DFT results

## short-circuited metal-insulator-metal stack (metal: Mo(110), insulator: wurtzite Al0.67Sc0.33N(0001)), 8 cation planes thick, ordered alloy with zigzag chains of the rarer cation, bcc Mo strained to fit the film, single domain, with 1/3 F added for each outermost cation at its top interface, polarized away from the top interface
r2SCAN+rVV10 results
remark: not checked against measurements; an interface reacted
out-of-plane E-field in the film (negative if depolarizing): 1.7 MV/cm